Simulation summary

With revTPSS, we obtain for ordered Na₀.₅Li₀.₅RuS₃ (C2) (remark: doubtful: it includes the strain energy of another functional's geometry) a ΔE_f of -0.49 eV per atom.